DFT results

We ran DFT (PBEsol) on a neutral B interstitial in Cu₉NiPt₂ (Cmmm, orthorhombic) (24-atom cell) and found that its electronic density of states near the Fermi level (within about 0.4 eV) is 0.355 states/eV per atom. When a Hg atom occupying a Na lattice site in As₃Be₄Na (P4/mmm, tetragonal) (1 in 8) is calculated with HSE06 hybrid DFT, the calculated widest band gap in the vicinity of the Fermi level is 0.768 eV and the calculated highest occupied to lowest unoccupied eigenvalue gap is 0.000 eV. When AlMg₂Pt₃ (Cmmm, orthorhombic) is calculated with DFT-LDA (remark: doubtful: it includes the strain energy of another functional's geometry), the E_form is -0.94 eV atom⁻¹. We ran r2SCAN meta-GGA on Cu₂In (001) (Cmcm, orthorhombic) (4.3 Å film) and found that its mean NN distance is 2.559 angstrom, its slab thickness between the outermost nuclei is 2.713 angstrom and its minimum nearest-neighbour distance is 2.440 angstrom.